WC gives Fe2CoNiAl4 in P4/mmm, tetragonal (remark: doubtful: it includes the strain energy of another functional's geometry) an excess enthalpy over a mechanical mixture of Fm-3m FeNiAl2 and Fm-3m FeCoAl2 of -17.79 meV/atom.